{"formula": "Mg3HgO4", "sg": "Cmmm", "xc": "GGA-PBEsol", "remark": "doubtful", "hole mass (harmonic mean over directions) [m_e]": 1.114}
{"formula": "NbIO4F2", "sg": "P1", "xc": "r²SCAN+D3(BJ)", "remark": "doubtful", "hole mass (harmonic mean over directions) [m_e]": 1.337}
{"formula": "AuCNS", "sg": "R3m", "xc": "GGA-PBEsol", "hole mass (harmonic mean over directions) [m_e]": 0.519}
{"formula": "Rb2Sc2F4BrCl3", "sg": "I4mm", "xc": "r²SCAN+D3(BJ)", "remark": "doubtful", "hole mass (harmonic mean over directions) [m_e]": 2.017}
{"formula": "Ga2Se5", "sg": "I4/m", "xc": "SCAN+rVV10", "remark": "doubtful", "hole mass (harmonic mean over directions) [m_e]": 0.602}
{"formula": "BaYAuTe3", "sg": "P21/m", "xc": "GGA-PBEsol", "remark": "doubtful: the gap is so narrow that the bands may be inverted", "hole mass (harmonic mean over directions) [m_e]": 0.325}
{"formula": "Cu2ZnHfS4", "sg": "I-42m", "xc": "rSCAN", "remark": "doubtful", "hole mass (harmonic mean over directions) [m_e]": 1.797}
{"formula": "Cs2Rb2OAt2", "sg": "I4/mmm", "xc": "r²SCAN", "remark": "doubtful", "hole mass (harmonic mean over directions) [m_e]": 1.640}
{"formula": "Zn3SSeTe", "sg": "Imm2", "xc": "MVS", "hole mass (harmonic mean over directions) [m_e]": 0.373}
{"formula": "CaCdOSe", "sg": "P63mc", "xc": "PBEsol+D3", "hole mass (harmonic mean over directions) [m_e]": 0.337}
{"formula": "InAl4P5", "sg": "I-4m2", "xc": "r²SCAN+D3(BJ)", "hole mass (harmonic mean over directions) [m_e]": 0.363}
{"formula": "CaAuO2", "sg": "C2/m", "xc": "PBEsol+D3", "hole mass (harmonic mean over directions) [m_e]": 0.546}